Aluminum-site silicon next to aluminum-site magnesium in theta-aluminum oxide (charge +1, spin 1/2, on the Al site with 4 O at a mean 1.77 Å and the Al site with 6 O at a mean 1.93 Å, about C1 symmetry, nucleus: O with 3 Al at 1.76 to 1.89 Å, 2.96 Å from the atom with the most spin) was studied in PBEsol on HSE06 geometries (remark: HSE06, which gave the structure, may spread the hole too far), where its isotropic hyperfine interaction with the oxygen-17 nucleus equals -4.53 MHz, its anisotropic part b of the ¹⁷O hyperfine interaction (A∥ = a_iso + 2b) equals -8.77 MHz, its ¹⁷O quadrupole coupling constant equals 1.85 MHz and its integrated spin magnetization in the atom's Voronoi volume equals 0.055 electrons. Within PBEsol on HSE06 geometries, zirconium-site yttrium next to oxygen-site nitrogen in zirconium orthosilicate in I4₁/amd, #141 (charge 0, spin 1, about Cs symmetry, nucleus: Si with 3 O at 1.58 to 1.60 Å and 1 N at 1.78 Å, 1.78 Å from the atom with the most spin) is found to have an integrated spin magnetization in the atom's Voronoi volume of 0.002 electrons. the aqueous-phase F⁻ attack that cleaves the Si–N bond of the SiN_x model cluster SiF₃-NHSi(NH₂)₃ (3 additional explicit H₂O, etchant at 1 mol L⁻¹, associative reaction path) was studied in PBE0-D3(BJ)/SMD//B3LYP-D4 (remark: this method missed its lab check), where its Gibbs energy ΔG at 25 °C of the third intermediate (an adduct) referenced to infinitely separated reactants equals 7.1 kJ mol⁻¹, its ΔG_TS4 relative to the sum of the isolated reactants (H transfer, T = 25 °C) equals 15.6 kJ mol⁻¹, its Gibbs free energy of the fourth intermediate (adduct) relative to the separated reactants at 25 °C equals -43.4 kJ mol⁻¹, its Gibbs energy at 25 °C of the fifth transition state, in which the silicon–nitrogen bond breaks, measured from the separate reactants equals -18.6 kJ mol⁻¹ and its relative Gibbs energy of the post-reaction complex (25 °C, separated reactants as zero) equals -47.2 kJ mol⁻¹. Within DD-RSH-CAM, Sr on Ti's site in Pb2ZrTiO6 in R3m (remark: this charge state isn't settled) is found to have a nearest-neighbour Sr–O distance, charge state +2 of 2.25 Å, an off-centre displacement of the Sr atom at charge +2 of 0.08 Å, a nearest-neighbour Sr–O distance, charge state -2 of 2.26 Å and an off-centre displacement of the Sr atom at charge -2 of 0.08 Å. An O atom (bonded to 2 In and 1 Zn; 2.81 Å from the defect) at an O vacancy holding two H (charge 0; as two H on metals; the missing O was bonded to 1 Ga and 2 Zn; nearest metals Ga at 1.9 Å, Zn at 1.9 Å, Zn at 2.1 Å, Zn at 3.1 Å and Ga at 3.3 Å) in amorphous In-Ga-Zn oxide (In:Ga:Zn = 1:1:2) was studied in LAK on r2SCAN geometries (remark: such values missed their lab check; a learned potential made the glass), where its ¹⁷O NMR quadrupolar coupling parameter C_Q equals 4.76 MHz. An O atom (neighbours Ga at 1.96 Å (which has 4 O), In at 2.22 Å (5 O), In at 2.27 Å (5 O), In at 2.30 Å (6 O); 2.42 Å from the defect) at an O vacancy (charge +2; the missing O was bonded to 4 In; nearest metals In at 2.2 Å, In at 2.4 Å, In at 2.6 Å, Ga at 2.7 Å and In at 2.8 Å) in In-Ga-Zn oxide (amorphous, 2:3:1 metal atomic ratio) (broadening = 1 eV, energy calibrated to expt. ZnO peak) was studied in r2SCAN with half a core hole (remark: such values missed their lab check; a learned potential made the glass), where its oxygen K-edge photoabsorption onset (defined by σ reaching 0.25 Mb) equals 531.90 eV, its center of gravity of the O K-edge absorption from 528 to 548 eV equals 538.40 eV, its O K-edge XAS peak position (1st of 4 peaks) equals 533.5 eV, its energy position of oxygen K-edge XANES peak 2 of 4 equals 537.4 eV, its photon energy at the 3rd of 4 O K-edge absorption maxima equals 543.4 eV and its energy of the 4th of 4 peaks in the oxygen K-edge X-ray absorption spectrum equals 546.8 eV. Within G0W0 from r2SCAN + r2SCAN+rVV10 relaxation energies, interstitial hydrogen in cadmium telluride (remark: spin-orbit coupling matters here, and is left out; not converged with the cell's size; not checked against measurements) is found to have an ε(1-/1+) − E_v of 1.32 eV. P63mc 4H-SiC with 2.78% Ti occupancy of the Si sublattice (1.3×10²¹ cm⁻³) (uncharged dopants in a regular array, each on a quasi-cubic site next to 4 carbon atoms, r2SCAN lattice as before doping, 3m symmetry at the dopant, SOC ignored) was studied in LAK on r2SCAN geometries (remark: not checked against measurements; another form is close in energy, and other methods may prefer it), where its mean energy of the Ti d level in the conduction band relative to the VBM equals 3.38 eV, its bottom of the Ti d level in the conduction band, measured from the valence band maximum equals 2.85 eV, its energy above the valence band edge of the top of the Ti d level in the conduction band equals 5.44 eV, its occupancy of the Ti d level in the conduction band equals 0.0 % and its Ti-projected weight of the Ti d resonance in the conduction band equals 61 %. Within PBEsol on HSE06 geometries, carbon-site sulfur next to silicon-site beryllium in 4H-silicon carbide (4H polytype, charge +1, spin 1/2, on the hexagonal site of Si and the quasi-cubic site of C, about C1 symmetry, nucleus: Be with 2 C at 1.77 Å and 1 S at 2.09 Å, part of the defect, 2.08 Å from the atom with the most spin) is found to have a ⁹Be isotropic hyperfine interaction constant a of 1.22 MHz, an axial component b of the beryllium-9 hyperfine tensor (A∥ = A_iso + 2b) of -1.19 MHz, a ⁹Be nuclear quadrupolar coupling constant C_Q of -1.44 MHz and an integrated spin magnetization in the atom's Voronoi volume of 0.045 electrons. Within RPBE on r2SCAN geometries, vacancy-mediated iron diffusion in zirconium disilicide in Cmcm, #63 (on Zr's site, paired with a Zr vacancy, axes c < a < b) (remark: not checked against measurements; activation energies built on it missed their lab check) is found to have a migration energy along [100] of 3.32 eV, an upper bound on the migration barrier within the (010) plane of 3.41 eV, an upper bound on the 3D migration barrier of 4.81 eV and an energy of the highest solute–vacancy exchange transition state above the lowest-energy solute–vacancy pair of 2.18 eV. Within r2SCAN+rVV10, CH4 adsorbed on fluorinated anatase TiO2(001), with 4.7 terminal F per nm² (coverage 0.78 per nm², intact) (remark: not checked against measurements; the real surface's reconstruction is left out) is found to have an adsorbate binding energy E_b (more negative = stronger binding) of -0.17 eV. An O atom (neighbours Zn at 1.81 Å (which has 3 O), Zn at 1.88 Å (4 O), Zn at 2.06 Å (4 O), Zn at 2.07 Å (4 O); 2.76 Å from the defect) at an O vacancy (charge +2; the missing O was bonded to 1 In and 3 Zn; nearest metals Zn at 2.4 Å, In at 2.4 Å, Zn at 2.5 Å, Zn at 2.7 Å and Zn at 2.9 Å) in amorphous In-Zn-O with In:Zn = 1:3 was studied in r2SCAN with a full core hole (remark: such values missed their lab check; a learned potential made the glass), where its O K-edge absorption onset shift relative to the same atom without the defect equals -0.79 eV and its O K-edge NEXAFS centroid shift referenced to the same atom without the defect equals -0.11 eV. Within binary-encounter-Bethe (BEB) theory on G0W0 levels//ωB97X-D3(BJ), gaseous SnCl4(NHMe2) (name: tetrachloro(dimethylamine)tin) (remark: not checked against measurements) is found to have a peak position of the electron-impact ionization cross section of 69 eV. gaseous BCl2(NC4H8) (name: dichloro(pyrrolidino)borane) was studied in ωB97M-V//ωB97X-D3(BJ) (remark: not checked against measurements), where its adiabatic IP equals 8.82 eV. Antimony-site oxygen in ordered AlSb₀.₇₅As₀.₂₅ in P4̄3m, #215 (alloy with ordered site occupancies) was studied in r2SCAN+rVV10, where its net atomic charge of O from Bader analysis, defect charge state +1 equals -1.79 e and its net atomic charge of O from Bader analysis, defect charge state -1 equals -1.73 e. Within r²SCAN, interstitial boron in ordered In₀.₂₅Al₀.₇₅As in P4̄3m, #215 (alloy with ordered site occupancies) (remark: the spin is unsure; a lower state may be missing) is found to have an unpaired electron count at charge +3 of 0.0, an unpaired electron count at charge +1 of 0.0, an unpaired electron count at charge 0 of 1, an unpaired electron count at charge -1 of 0.0 and a μ_B in the PAW sphere at defect charge state q = 0 of 0.28 Bohr magnetons. Within harmonic transition-state theory on RPBE//rev-vdW-DF2, splitting of CHCHCCHCHCO* into co-products CHCHCCHCH* and CO* on the (100) face of rhodium is found to have a log10(k_f/s⁻¹) at 200 °C of 10.9, a log10(k_f/s⁻¹) at 300 °C of 11.4, a log10(k_f/s⁻¹) at 400 °C of 11.8 and a log10 of the reverse rate constant in s⁻¹ at 300 °C, per site at unit coverages of 2.5. Ge on Ga's site next to Mn on Ga's site in wurtzite GaN in P63mc (charge 0, spin 5/2, about C1 symmetry, nucleus: Mn with 4 N at 2.06 to 2.11 Å, part of the defect and with the most spin) was studied in HSE (remark: transition-metal guests' couplings missed their lab check; the orbital term is left out, and may be large), where its isotropic ⁵⁵Mn HFC a_iso equals -107 MHz and its ⁵⁵Mn anisotropic hyperfine coupling b (A∥ = a + 2b) equals -0.91 MHz. Within LAK on r2SCAN+rVV10 geometries, HfS2 (P-3m1) with Br on 5.56% of the S sites (1.7×10²¹ cm⁻³) (bulk layered crystal, periodic array of neutral dopants, at the undoped r2SCAN+rVV10 lattice, no spin-orbit coupling) (remark: not checked against measurements) is found to have a band velocity at E_F normalised to the undoped value after correction for band folding by the dopant array of 0.95, a band-unfolding weight on the Fermi surface of 95 %, a projection of the band onto Br atoms at the Fermi surface of 0.7 % and a host band weight on the substitution site before doping (at the Fermi surface) of 1.4 %. A random O atom in amorphous In2O3 (defect-free) was studied in r2SCAN with half a core hole (remark: such values missed their lab check; a learned potential made the glass), where its centre of gravity of the oxygen K-edge absorption spectrum over 528–548 eV, with 1 eV broadening and calibration to the measured peak of ZnO, averaged across 56 sites equals 538.35 eV, its min E_centroid across 56 sites for O K-edge XAS (528–548 eV, 1 eV broadening, calibrated on the measured ZnO peak) equals 537.79 eV, its normalized first moment of the O K-edge XAS over 528–548 eV (1 eV broadening, energy axis aligned to the experimental ZnO peak, highest of 56 sites) equals 538.74 eV, its dispersion (1 s.d.) of oxygen K-edge X-ray absorption centroids across 56 sites equals 0.24 eV, its site-averaged O K-edge XANES centroid for O coordinated by 3 In (19 sites, range 528–548 eV, broadening 1 eV, aligned to the experimental ZnO peak) equals 538.36 eV and its site-averaged O K-edge XANES centroid for O coordinated by 4 In (37 sites, range 528–548 eV, broadening 1 eV, aligned to the experimental ZnO peak) equals 538.35 eV. Within rev-vdW-DF2//r2SCAN+rVV10, a rearranged OH-bearing amorphous SiO₂ surface at an adsorbed HCl coverage of 0.7 nm⁻² (1.45 nm^2 surface supercell) (remark: a rebuilt layer, which a real surface needn't reach; one patch of a glass that a learned potential made) is found to have a ΔE_vac vs. the unmodified surface (referenced to the potential deep in the slab) of 0.34 eV. Within r2SCAN on r2SCAN+rVV10 geometries, a Cl atom (bonded to Si, and to Pt of the surface) of intact adsorbed SiMe3Cl on bare Pt(111) (coverage 0.94 per nm²) (remark: at best metastable, as a reacted form is lower) is found to have a Bader atomic charge q(Cl) in the electronic ground state of -0.68 e, a Bader charge of Cl with the core hole (hole charge included) of -0.06 e and a screening electrons gained by the adsorbate with the core hole (Bader count, which overstates charge transfer) of 0.34. Within r²SCAN, diffusion of the N vacancy along the Σ3 (112)[1-10] symmetric tilt grain boundary in rock-salt TiN (remark: not checked against measurements) is found to have a migration barrier along [11̄0] of 2.34 eV, a migration barrier along [111̄] of 3.84 eV, an excess migration barrier over bulk for the easiest direction of -1.44 eV and a migration barrier in the easiest direction minus the bulk's, plus the segregation energy of -1.87 eV. amorphous Ru₄₈W₁₂C₄₀ (a-Ru₄₈W₁₂C₄₀) (generated by the melt-quench method, ionic motion neglected) was studied in LDA + Kubo-Greenwood on PBEsol geometries (remark: the same calculation in r2SCAN missed its lab check on glasses; some light atoms bonded to each other; a learned potential made the glass), where its residual resistivity equals 161 μΩ cm. Within HSE, wurtzite-phase ZnO in which sulfur occupies 8.33% of the anion positions (unstrained Zn₄₈O₄₄S₄ supercell) (remark: not checked against measurements) is found to have a cell length a of 3.295 Å and a c of 5.302 Å. Within HSE06 on r2SCAN geometries, a Ga atom (bonded to 4 O; 3.36 Å from the defect) at interstitial H (charge -1; as a hydroxyl; nearest metals Ga at 2.4 Å, Ga at 2.6 Å, Ga at 3.0 Å, Ga at 3.4 Å and Ga at 3.4 Å) in a-Ga₂O₃ (remark: such values missed their lab check; a learned potential made the glass; metals trap two of the electrons; includes a lasting rearrangement of the glass) is found to have a nuclear quadrupole coupling constant C_Q of ⁷¹Ga of -11.0 MHz. Within r2SCAN on HSE06 geometries, F on O's site next to Ti on Hf's site in HfSiO4 in I41/amd (charge -1, spin 1, about Cs symmetry, nucleus: Ti with 7 O at 2.11 to 2.36 Å, part of the defect and with the most spin) (remark: not checked against measurements; the sign means little, as η is near 1) is found to have a nuclear quadrupole coupling constant C_Q of ⁴⁷Ti of 40.0 MHz. The reaction O-H* + Ti(NMe2)4 → O-Ti(NMe2)3* + HNMe2 (first ligand exchange) on Si(100)-2×1 saturated with coadsorbed OH and H (one pair per dimer, all OH on one side of the row) (slab area 1.18 nm² per cell) was studied in HSE06-D3(BJ)//r2SCAN+rVV10 (remark: r2SCAN+rVV10 missed its lab check on barriers), where its activation energy from the adsorbed state equals 0.00 eV, its relative energy of the TS (separated reactants = 0) equals -0.94 eV, its ΔE‡_rev (adsorbed products → TS) equals 1.09 eV and its overall barrier for reaction and desorption, taken as the largest uphill energy difference from any earlier to any later state equals 0.49 eV. Within r2SCAN+rVV10, one N2 molecule in MgSiO₃ (amorphous) (at one cell's bottleneck, in a ring of 3 Mg, 3 Si and 6 O atoms, centred 1.32 Å from the nearest atom of the undisturbed glass, closest contact N to Mg 2.33 Å, at the transition state) (remark: a learned potential made the glass; bonds of the glass change; a lower path may be missing; the top is approximate, as no saddle converged) is found to have an ω_harm of the guest (highest mode, fixed host) of 2420 1/cm, a harmonic vibrational frequency of the guest's 2nd highest mode with the glass atoms frozen of 330 1/cm, a harmonic wavenumber ν̃ of the 3rd highest guest mode in a rigid glass matrix of 280 1/cm, a 4th highest harmonic normal-mode frequency of the gas species with the glass network fixed of 230 1/cm and a 5th highest harmonic normal-mode frequency of the gas species with the glass network fixed of 160 1/cm. The band of the antisymmetric Al-N stretch of N bonded to three Al and Hf (mixed with the Hf-N stretch of N bonded to three Al and Hf; the highest in wavenumber of 3 such; one mode per cell) at the reacting site after the step Hf(NMe2)4 → Hf(NMe2)3* + NMe2* on clean AlN(101̄0) (supercell cross-section 0.9 nm²) was studied in r2SCAN+rVV10 (remark: the product may have lower forms), where its harmonic frequency equals 781 1/cm and its ν̃_harm with H replaced by ²H equals 779 1/cm. Aluminum-site manganese in rhodium aluminide in Pm3̄m, #221 was studied in PBEsol on r2SCAN geometries (remark: not checked against measurements), where its Mn impurity formation energy, referenced to bulk Mn and bulk Al equals 1.57 eV. an intermediate of the gas-phase ligand exchange MoBr4 + Al(CH3)3 → Mo(CH3)Br3 + Al(CH3)2Br (triplet, with both the old and the new bonds) was studied in r2SCAN-D4//ωB97X-D3(BJ) (ωB97X-V for some structures) (remark: not checked against measurements), where its enthalpy relative to the separated reactants at 298 K equals -70.2 kJ mol⁻¹.